Simulation summary

crystal, symmetry, system, experiment, theory, remark, result
orthorhombic GeSe, -, Ru at an interstitial site, -, HSE06, a lower state may be missing; less sure for a partly filled d or f shell; a charge may not be stable; this method missed its lab check, (0/−) acceptor level above the valence band 0.83 eV; (0/−) acceptor level below the conduction band 0.54 eV; (−/2−) double acceptor level above the valence band 0.91 eV; (−/2−) double acceptor level below the conduction band 0.46 eV
O substitutional at the Te site of freestanding single-layer 2H-MoTe₂, -, -, -, HSE06, the defect holds the carrier little better than the perfect sheet does; such values missed their lab check, "(0/−) acceptor level above the valence band 1.44 eV; (0/−) acceptor level below the conduction band 0.12 eV; Fermi-level position of the 0/-1 charge-state transition, with the vacuum level as zero -3.77 eV"
cubic Sc₂O₃, #206, "P-on-Sc substitution, 8a site, CN = 6 (O), d_avg = 2.12 Å", -, G₀W₀@r2SCAN + r2SCAN relaxation energies, the host's gap may be too narrow; not converged with the cell's size; not checked against measurements, (2+/0) transition level above the valence band 3.90 eV
alpha-Ga₂O₃, #167, Ti at an interstitial site, -, DD-RSH-CAM, a lower state may be missing; not converged with the cell's size; less sure for a partly filled d or f shell; the host's gap may be too wide; this method missed its lab check, (2+/+) double donor level above the valence band 5.62 eV; (2+/+) double donor level below the conduction band 0.28 eV
α-Si₃N₄, -, "Nb-on-Si substitution, Wyckoff position 6c, coordinated by 4 N at an average distance of 1.74 Å", -, r2SCAN with HSE06 band edges, less sure for a partly filled d or f shell; an unsure finite-size correction; the host's gap may be too narrow; this method missed its lab check, (−/3−) transition level above the valence band 5.58 eV; (−/3−) transition level below the conduction band 0.55 eV
3R-MoS₂, -, La-on-Mo substitution, -, DD-RSH-CAM, may be too deep; less sure for a partly filled d or f shell; a charge may not be stable; this method missed its lab check, (2−/3−) triple acceptor level above the valence band 1.09 eV; (2−/3−) triple acceptor level below the conduction band 0.30 eV
baddeleyite-type HfO₂, -, "Mg-on-Hf substitution, total magnetic moment 1 μB for q = -1 and 0 μB for q = -2", -, DD-r2SCAN, one charge is never the lowest (negative U), (−/2−) double acceptor level above the valence band 1.56 eV; (−/2−) double acceptor level below the conduction band 5.02 eV
hexagonal BN, -, Ta at an interstitial site, -, G₀W₀@r2SCAN + r2SCAN+rVV10 relaxation energies, "a lower state may be missing; spin-orbit coupling matters here, and is left out; less sure for a partly filled d or f shell; the host's gap may be too narrow; not converged with the cell's size; not checked against measurements", (0/−) acceptor level above the valence band 5.05 eV
zinc-blende SiGe, F-43m, "interstitial Zn, an ordered alloy, net spin 1 μB at charge +1 and 0 μB at charge 0", -, r2SCAN, this method missed its lab check, (+/0) donor level above the valence band 0.25 eV; (+/0) donor level below the conduction band 0.52 eV
interstitial Zn in amorphous AlN, -, averaged over the lowest-energy site in each cell, -, PBEsol on r2SCAN geometries, not checked against measurements; a learned potential made the glass, (2+/0) transition level above the valence band 1.13 eV
S site substituted by O₂ in free-standing 2D 1T-HfS₂, -, -, -, rev-vdW-DF2, such values missed their lab check, "(0/2−) transition level above the valence band 0.90 eV; (0/2−) transition level below the conduction band 0.33 eV; Fermi-level position of the 0/-2 charge-state transition, with the vacuum level as zero -5.62 eV"
S on Ge's site in free-standing monolayer GeS (puckered), -, -, -, r2SCAN+rVV10+SOC, the same atoms are lower as another defect; an unsure charge correction; such values missed their lab check, "(0/2−) transition level above the valence band 1.38 eV; (0/2−) transition level below the conduction band 0.58 eV; Fermi-level position of the 0/-2 charge-state transition, with the vacuum level as zero -3.96 eV"
hawleyite (CdS), -, Cr at an interstitial site, -, HSE06, a lower state may be missing; less sure for a partly filled d or f shell; this method missed its lab check, (2+/+) double donor level above the valence band 1.12 eV; (2+/+) double donor level below the conduction band 0.99 eV
cristobalite-like GeSe2, I-42d, interstitial C, -, r2SCAN+rVV10 with HSE06 band edges, a lower state may be missing; a charge may not be stable, (2+/+) double donor level above the valence band 0.24 eV; (2+/+) double donor level below the conduction band 2.14 eV; (+/0) donor level above the valence band 0.44 eV; (+/0) donor level below the conduction band 1.94 eV; (−/2−) double acceptor level above the valence band 2.10 eV; (−/2−) double acceptor level below the conduction band 0.28 eV
diamond cubic Si, -, K substitutional, "Si (Fd-3m): defect level below the conduction band 0.26 eV (for K, donor)", DD-RSH-CAM, -, (+/0) donor level above the valence band 0.48 eV; (+/0) donor level below the conduction band 0.60 eV
theta-Al₂O₃, -, "H-H pair (Hᵢ–Hᵢ), lowest formation energy configuration for each q", -, DD-r2SCAN, the pair may not be bound; not checked against measurements, "(2+/0) transition level above the valence band 4.61 eV; dε(+2/0)/dP, referenced to the VBM 2 meV/GPa; d(E_C − E_T)/dp, +2/0 level 43 meV/GPa"
zinc-blende AlP, F-43m, W on Al's site, -, DD-RSH-CAM, "spin-orbit coupling matters here, and is left out; less sure for a partly filled d or f shell", (+/0) donor level above the valence band 1.73 eV; (+/0) donor level below the conduction band 0.76 eV
Mn on Se's site in free-standing monolayer 2H-WSe2, -, -, -, rev-vdW-DF2, such values missed their lab check, "(+/0) donor level above the valence band -0.20 eV; (+/0) donor level below the conduction band 1.80 eV; Fermi-level position of the +1/0 charge-state transition, with the vacuum level as zero -5.51 eV; (0/−) acceptor level above the valence band 1.65 eV; (0/−) acceptor level below the conduction band -0.05 eV; Fermi-level position of the 0/-1 charge-state transition, with the vacuum level as zero -3.67 eV"
single N-for-O substitution in an amorphous oxide with cation composition In:Ga:Zn = 5:1:6, -, "O site, original bond lengths In–O 2.03 Å, Zn–O 2.05 Å, In–O 2.09 Å, Zn–O 2.44 Å", -, HSE06, "a learned potential made the glass; not checked against measurements, and a related check on crystals missed; one site in one model", (+/−) transition level above the valence band 1.90 eV
wurtzite GaN, #186, H at an interstitial site, -, r2SCAN with HSE06 band edges, the host's gap may be too narrow, (+/−) transition level above the valence band 2.75 eV; (+/−) transition level below the conduction band 0.46 eV
wurtzite AlN, #186, Ta at an interstitial site, -, HSE06, "a lower state may be missing; the guest may have taken a host atom's site; spin-orbit coupling matters here, and is left out; less sure for a partly filled d or f shell; the host's gap may be too narrow; this method missed its lab check", (4+/3+) transition level above the valence band 1.72 eV; (4+/3+) transition level below the conduction band 3.88 eV
CuAu-ordered GaAlAs₂, -, "Ag-on-Al substitution, ordered alloy", -, HSE06, less sure for a partly filled d or f shell; a charge may not be stable, (+/0) donor level above the valence band 0.03 eV; (+/0) donor level below the conduction band 1.82 eV
rhombohedral YOF, R-3m, interstitial Zn, -, DD-RSH-CAM, a lower state may be missing; the host's gap may be too wide; this method missed its lab check, (2+/0) transition level above the valence band 6.06 eV; (2+/0) transition level below the conduction band 2.47 eV
ZrSiO₄, #141, P-on-Si substitution, -, DD-RSH-CAM, this method missed its lab check, (+/−) transition level above the valence band 6.75 eV; (+/−) transition level below the conduction band 1.23 eV; (−/2−) double acceptor level above the valence band 7.24 eV; (−/2−) double acceptor level below the conduction band 0.73 eV
ferroelectric LiNbO₃, #161, P-on-O substitution, -, r2SCAN with HSE06 band edges, the host's gap is unsure; this method missed its lab check, (3+/−) transition level above the valence band 3.98 eV; (3+/−) transition level below the conduction band 1.05 eV
α-quartz SiO₂, #154, Au at an interstitial site, -, DD-RSH-CAM, "a lower state may be missing; spin-orbit coupling matters here, and is left out; less sure for a partly filled d or f shell; the carriers may be the host's own; a charge may not be stable; the host's gap may be too wide; this method missed its lab check", (3+/2+) triple donor level above the valence band 0.32 eV; (3+/2+) triple donor level below the conduction band 10.60 eV; (2+/+) double donor level above the valence band 2.53 eV; (2+/+) double donor level below the conduction band 8.40 eV
FeSi-type RuSi, P213, interstitial Cr, -, r2SCAN with HSE06 band edges, "an unsure finite-size correction; a lower state may be missing; spin-orbit coupling matters here, and is left out; less sure for a partly filled d or f shell; a charge may not be stable; this method missed its lab check", (4+/3+) transition level above the valence band 0.04 eV; (4+/3+) transition level below the conduction band 0.70 eV
Pb₂ZrTiO₆, #160, Al-on-Zr substitution, -, HSE06, the host's gap is unsure; not checked against measurements, (3+/−) transition level above the valence band 0.44 eV; (3+/−) transition level below the conduction band 3.49 eV
rutile SnO2, P42/mnm, interstitial Au, -, HSE06, "a lower state may be missing; spin-orbit coupling matters here, and is left out; less sure for a partly filled d or f shell; a charge may not be stable; the carriers may be the host's own; the host's gap may be too narrow; this method missed its lab check", (4+/3+) transition level above the valence band 0.03 eV; (4+/3+) transition level below the conduction band 2.84 eV
YAG (Y₃Al₅O₁₂), #230, As-on-O substitution, -, G₀W₀@r2SCAN + r2SCAN relaxation energies, an unsure finite-size correction; the host's gap may be too narrow; not converged with the cell's size; not checked against measurements, (3+/+) transition level above the valence band 3.47 eV
4H-SiC, -, "B-on-Si substitution, lowest formation energy configuration for each q", "SiC (4H, P63mc): defect level above the valence band 0.65 eV (for B, acceptor, deep level)", HSE06, not checked against measurements, "(0/−) acceptor level above the valence band 0.32 eV; dε(0/-1)/dP, referenced to the VBM -12 meV/GPa; d(E_C − E_T)/dp, 0/-1 level 15 meV/GPa"
diamond (C), -, "Sb substitutional, lowest formation energy configuration for each q", -, r2SCAN, one charge would lose its carrier to a band, "(+/0) donor level above the valence band 4.44 eV; dε(+1/0)/dP, referenced to the VBM 5 meV/GPa; d(E_C − E_T)/dp, +1/0 level 0 meV/GPa"